PET-MAD-S 1.6 (machine-learned potential) run on Mg2Cd2I5Cl3, sheet finished: mixing energy relative to isostructural MgCdCl4 and MgCdI4 sheets = 7.589 meV atom⁻¹